Within HSE06+D3(BJ), GaIn7Se4S4 (P3m1, trigonal) (+3% biaxial strain parallel to (0001), zero out-of-plane strain) is found to have a calculated smallest valence-to-conduction band gap at the same k-point of 0.995 eV.